{"compound": "CrMn2Fe", "space_group": "No. 225", "method": "MS-PBEl", "remark": "doubtful", "cell volume per atom [A^3/atom]": 12.3}
{"compound": "Mo3S4Se2", "space_group": "Cm", "system": "+1.5% biaxial strain in the (001) plane", "method": "GFN1-xTB (tight binding)", "remark": "doubtful: it relaxed to a cell whose proportions differ from the given one's by over 8%", "cell volume per atom [A^3/atom]": 18.6}
{"compound": "Pb6S2SeTe3", "space_group": "No. 12", "system": "+0.75% (001) biaxial strain", "method": "WC", "cell volume per atom [A^3/atom]": 29.9}
{"compound": "HFeOSe", "space_group": "No. 6", "system": "-2% (010) biaxial strain", "method": "DFT-r2SCAN", "cell volume per atom [A^3/atom]": 13.5}
{"compound": "CrMn3", "space_group": "No. 221", "method": "DFT-PBEsol", "cell volume per atom [A^3/atom]": 10.6}
{"compound": "Si3Ge4", "space_group": "No. 12", "method": "GFN1-xTB (tight binding)", "cell volume per atom [A^3/atom]": 23.3}
{"compound": "MnCo2Cu4Pt", "space_group": "No. 42", "method": "DFT-r2SCAN", "cell volume per atom [A^3/atom]": 12.3}
{"compound": "La2P", "space_group": "No. 139", "method": "MACE-MPA-0 (machine-learned potential)", "cell volume per atom [A^3/atom]": 26.8}
{"compound": "MgRh4Al3", "space_group": "Cmmm", "method": "DFT-PBEsol", "cell volume per atom [A^3/atom]": 13.4}
{"compound": "Ba2ZnAl", "space_group": "No. 44", "system": "-0.75% (100) biaxial strain", "method": "DFT-HSE06", "cell volume per atom [A^3/atom]": 32.9}
{"compound": "MoNi7", "space_group": "No. 225", "method": "EAM (force field)", "cell volume per atom [A^3/atom]": 11.4}
{"compound": "MoCo7", "space_group": "No. 187", "method": "SevenNet-l3i5 (machine-learned potential)", "cell volume per atom [A^3/atom]": 11.2}
{"compound": "In2Al3N5", "space_group": "R3m", "method": "MACE-MPA-0 (machine-learned potential)", "cell volume per atom [A^3/atom]": 12.6}
{"compound": "CsScS2", "space_group": "P63/mmc", "method": "DFT-PBEsol", "cell volume per atom [A^3/atom]": 24.8}
{"compound": "Ti2Pt3Ni3", "space_group": "No. 47", "system": "under uniaxial strain of +0.5% in the [010] direction", "method": "DFT-r2SCAN", "cell volume per atom [A^3/atom]": 13.4}
{"compound": "KAg2TlSe2", "space_group": "No. 164", "method": "DFT-r2SCAN", "cell volume per atom [A^3/atom]": 26.7}